crystal  symmetry  theory  enthalpy of formation [eV per atom]
CaFe2O5  Pmmn  r2SCAN  -1.87
BaPb2F6  I4/mmm  HSEsol  -2.94
BaCuSF  Cmcm  r2SCANh  -2.32
rhombohedral GeSbI2  R-3m, #166  r2SCAN+rVV10  -0.22
tetragonal AlLiS2  P-4m2, #115  r2SCANh  -1.48
tetragonal In2Au7Y3  I4/mmm, #139  r2SCAN  -0.74
trigonal GeSb3AsTe4  P3m1, #156  r2SCAN+D4  -0.06
tetragonal CuBaSi2O6  I4/mmm, #139  r2SCAN  -2.69
triclinic Sb2N2H6Cl10  P1, #1  r2SCAN+D4  -0.72
orthorhombic Os5Ta3  Cmmm, #65  PBE  -0.21
monoclinic Cr3O5  C2/c, #15  PBE+U  -2.24
hexagonal Fe6Si2P  P-62m, #189  PBE  -0.39